Computed values

PBEsol predicts that the hexagonal CaPtSn (10-10) surface (P-62m) (film thickness 19.1 Å) has a surface energy σ of 1.0 J/m2. r2SCAN predicts that Li2Sc2Ti3RuO12 (P1) has a formation energy from the elements of -3.0 eV/atom. mBEEF predicts that Ag incorporated on the Ni sublattice (AgNi) (site 1 of 5) in tetragonal NbCrNi14 (P4/mmm) (1/28 substitution) has a D(E) averaged from about 0.4 eV below to about 0.4 eV above EF of 0.830 states/eV per atom, a spin polarization near EF of -28.12 %, a M_tot per cell of 14.84 μB and a maximum local spin moment of 2.461 μB. rev-vdW-DF2 gives orthorhombic ordered Ta3Te0.5S1.5 (Amm2) a volume per atom of 19 A^3/atom. PBEsol+D3(BJ) predicts that a two-dimensional crystal of monoclinic ordered Mg0.5Cd0.5I2 (P2/m) (2 monolayers) has a computed E_gap of 2.1 eV. r2SCAN gives a neutral native Sb interstitial (Sb_{i}) in hexagonal Sc4C2SbP (P-6m2) (32 atoms per supercell) a largest displacement of a host atom of 2.073 Å. r2SCAN+SOC predicts that a neutral missing Ge atom (VGe) in monoclinic Sc2RhGeSi (C2/m) (vs. pure elements, 30 atoms/cell) (remark: doubtful: it includes the strain energy of another functional's geometry) has a defect formation energy of 3.2 eV. r2SCAN gives P incorporated on the S sublattice (PS) (site 1 of 2) in hexagonal Zn3S2Se (P6_3mc) (1/16 substitution) a substitution energy of 2.5 eV.